Calculated properties

the first intermediate in the aqueous cleavage of the Si-Sb bond of SiH2(OH)-SbH2 (a cluster model of antimony-doped silicon) by F⁻ with NH4⁺ (3 further explicit waters, etchant at 1 mol/L, its parts already together, associative path; at this point: adduct) was studied in B3LYP-D4/C-PCM, where its Si–Sb distance to the leaving group equals 2.860 Å, its new Si–F bond length equals 1.745 Å and its angle of the new bond relative to the bond to the leaving group equals 177 degrees.